Calculated properties

We ran r²SCAN+D3(BJ) on rhombohedral IrSe2 (#166) (remark: doubtful: the average over energy may be far from the value at the Fermi level itself, and can even change the other way) and found that its DOS near E_F (about ±0.2 eV) is 0.887 states/eV per atom.
When tetragonal W2RuCu (#123) is calculated with r²SCAN-L, the DOS near E_F (about ±0.2 eV) is 0.590 states/eV per atom and the mean Fermi velocity ⟨v_F⟩ is 4.721 10⁵ m/s.
When trigonal Co3Pd2Ni3 (#156) is calculated with GGA-PBEsol, the DOS near E_F (about ±0.2 eV) is 1.150 states/eV per atom, the spin polarisation near the Fermi level is -70.58 % and the largest local magnetic moment (spin contribution) is 1.855 μ_B.
When cubic Co3GaC (#221) is calculated with SOGGA (remark: doubtful: the average over energy may be far from the value at the Fermi level itself, and can even change the other way), the DOS near E_F (about ±0.2 eV) is 0.549 states/eV per atom.
When tetragonal Ta3Ag2 (#139) is calculated with r²SCAN, the DOS near E_F (about ±0.2 eV) is 0.574 states/eV per atom.
We ran HSE12s on orthorhombic BaZnCdGa2 (#44) (at the lattice parameters of BaZnInGa2) and found that its DOS near E_F (about ±0.2 eV) is 0.374 states/eV per atom.
When rhombohedral NbB2 (#166) (at the lattice parameters of MoB2) is calculated with OFR2, the DOS near E_F (about ±0.2 eV) is 0.124 states/eV per atom.
We ran GGA-PBEsol on hexagonal Sc2Se (#186) (at the lattice parameters of Sc2S) and found that its DOS near E_F (about ±0.2 eV) is 0.866 states/eV per atom.
We ran SG4 on orthorhombic NbW5Mo (#42) and found that its DOS near E_F (about ±0.2 eV) is 0.423 states/eV per atom.
We ran HSE06 on tetragonal Ba2Pb2As2O (#139) (at the lattice parameters of Ba2Ca2As2O) and found that its DOS near E_F (about ±0.2 eV) is 0.059 states/eV per atom.
We ran optB88-vdW on monoclinic ZrNbS4 (#10) and found that its DOS near E_F (about ±0.2 eV) is 0.435 states/eV per atom.
When Ti3Mo (I4/mmm) is calculated with v2-sregTM (remark: doubtful: the average over energy may be far from the value at the Fermi level itself, and can even change the other way), the DOS near E_F (about ±0.2 eV) is 1.433 states/eV per atom.
We ran PBEsol+SOC on cubic MnCo2Pb (#225) (-0.75% [001] uniaxial strain) and found that its DOS near E_F (about ±0.2 eV) is 0.364 states/eV per atom, its largest local magnetic moment (spin contribution) is 3.223 μ_B and its maximum absolute site-resolved orbital moment m_orb is 0.043 μ_B.
We ran OFR2 on hexagonal YIr2Zn3 (#191) and found that its DOS near E_F (about ±0.2 eV) is 0.901 states/eV per atom.
We ran r²SCAN-L on monoclinic Y4SeTe5 (#12) (at the lattice parameters of Y4STe5) and found that its DOS near E_F (about ±0.2 eV) is 0.158 states/eV per atom.
We ran HSE06 on tetragonal Fe5Te4 (#87) and found that its DOS near E_F (about ±0.2 eV) is 0.217 states/eV per atom, its spin polarisation near the Fermi level is 54.24 % and its largest local magnetic moment (spin contribution) is 2.979 μ_B.
We ran GGA-PBEsol on hexagonal SrPdCu4 (#187) (+0.75% isotropic strain within the (0001) plane) (remark: doubtful: the k-mesh, or the interpolation on it, may be too coarse) and found that its DOS near E_F (about ±0.2 eV) is 0.291 states/eV per atom.
When monoclinic Y2Zr2Se3S3 (#6) is calculated with rev-vdW-DF2 (remark: doubtful), the DOS near E_F (about ±0.2 eV) is 0.278 states/eV per atom.
We ran GGA-PBEsol on tetragonal Cu4Al (#87) and found that its DOS near E_F (about ±0.2 eV) is 0.294 states/eV per atom.
We ran HSE06 on TiIrCuAl5 (P3m1) (+3% biaxial strain in the (0001) plane) and found that its DOS near E_F (about ±0.2 eV) is 0.358 states/eV per atom.
When TiPtCoCu (Pmmm) is calculated with BLYP, the DOS near E_F (about ±0.2 eV) is 0.247 states/eV per atom and the mean Fermi velocity ⟨v_F⟩ is 3.426 10⁵ m/s.
We ran HSE06 on hcp Ru (#194) (-0.8% isotropic strain within the (0001) plane) and found that its DOS near E_F (about ±0.2 eV) is 0.571 states/eV per atom, its mean Fermi velocity ⟨v_F⟩ is 9.443 10⁵ m/s, its E_strained − E_unstrained is 5.078 meV/atom and its ⟨σ_∥⟩ (tension positive) is -6.870 GPa.
When CaMgZn2Al2 (P-3m1) is calculated with TM, the DOS near E_F (about ±0.2 eV) is 0.385 states/eV per atom.
When orthorhombic TaCo2Pd (#59) is calculated with PBEsol+SOC, the DOS near E_F (about ±0.2 eV) is 1.049 states/eV per atom, the largest local magnetic moment (spin contribution) is 0.646 μ_B and the maximum absolute site-resolved orbital moment m_orb is 0.046 μ_B.